Simulation summary

We ran PBEsol on Al3Pb (Pm-3m) (remark: doubtful: the cell and its end members may not have kept one structure) and found that its ΔE_mix vs. Fm-3m Pb and Fm-3m Al is 285.1 meV atom⁻¹.